Simulation summary

When Cu(111) with adsorbed SiI2(CH3)2 is calculated with rev-vdW-DF2, the d(I_ads–Cu_surf), shortest is 2.90 angstrom, the longest intra-adsorbate C-Si bond length is 1.87 angstrom and the longest intra-adsorbate Si-I bond length is 2.51 angstrom.